First-principles data

Formula & System & Theory & Remark & Harmonic frequency [cm^-1] \\
\hline
pristine Si(001)(2×1) & band of the wag of SiH2 bonded to C and Ge (mixed with the rock of CH3 bonded to Si; one mode per cell) at the reacting site after the step SiH3CH3(g) → SiH2CH3* + H* (at the two atoms of one dimer (bare Si and bare Ge)), cell area 2.4 nm² & rev-vdW-DF2 & the product may have lower forms & 647 \\
α-cristobalite SiO2(101) with 4.9 single silanols per nm² & loss peak (mostly the O-H stretch of weakly hydrogen-bonded OH bonded to Si) in the infrared difference spectrum (after less before, reacting groups only, field normal to the surface, 20 cm-1 line width) of the step O-H* + Hf(NEtMe)4 → O-Hf(NEtMe)3* + HNEtMe, 1.6 nm² cell & r2SCAN+rVV10 & such values missed their lab check in r2SCAN+rVV10; the product may have lower forms & 3697 \\